DFT results

formula & space group & case & functional & remark & result \\
\hline
a 3-atom Ni cluster on Cu(111) & - & lowest form found, unreacted with the surface & r²SCAN+rVV10 & this method missed its lab check & cluster binding energy per atom vs. separated adatoms on the surface (positive = bound) 0.51 eV; energy required to detach a single atom from the cluster onto the bare surface as an isolated adatom 1.08 eV; energy per atom relative to the bulk metal 1.20 eV; binding energy per atom relative to free atoms (positive = bound) 3.65 eV \\
CoAl (cobalt monoaluminide) & Pm$\bar{3}$m, No. 221 & B in an interstitial position, energetically preferred site, B with 2 Co and 4 Al neighbors, B$_{2}$H$_{6}$ as the B source, H$_{2}$ released & PBEsol on rescaled r²SCAN geometries & not checked against measurements; run without spin, though r2SCAN would give the crystal moments & solution energy without ZPE correction 3.26 eV; solution energy including r2SCAN zero-point energy 2.97 eV \\